BaZnO2 (P3121), ion: O, by: vacancy, directions: 3 by a learned potential (on structures that it relaxed and DFT didn't) → ML-potential V_O diffusion barrier E_mig for transport in all three directions 0.88 eV
La2NiSiO6 (R-3), ion: O, by: vacancy, directions: 3 by a learned potential (on structures that it relaxed and DFT didn't) → ML-potential V_O diffusion barrier E_mig for transport in all three directions 0.92 eV
BaLa2NiO5 (I4/mcm), ion: O, by: vacancy, directions: 3 by a learned potential (on structures that it relaxed and DFT didn't) → ML-potential V_O diffusion barrier E_mig for transport in all three directions 0.94 eV
Y2Ni2O7 (No. 227), ion: O, by: vacancy, directions: 3 by a learned potential (on structures that it relaxed and DFT didn't) → ML-potential V_O diffusion barrier E_mig for transport in all three directions 1.13 eV
scheelite-type lutetium vanadate (No. 88), ion: O, by: vacancy, directions: 3 by a learned potential (on structures that it relaxed and DFT didn't) → ML-potential V_O diffusion barrier E_mig for transport in all three directions 1.12 eV
CuVO3 (No. 161), ion: O, by: vacancy, directions: 3 by a learned potential (on structures that it relaxed and DFT didn't) → ML-potential V_O diffusion barrier E_mig for transport in all three directions 0.33 eV